DFT results

- HfZrS4 (space group P-3m1), Nb substituting for Zr, 1 in 9: r²SCAN+rVV10 maximum local spin moment 0.333 μB
- titanium orthosilicate (space group P321, #150), N incorporated on the O sublattice (next to 1 Si and 1 Ti), 4.17% N: DFT-PBEsol (remark: doubtful) maximum local spin moment 0.273 μB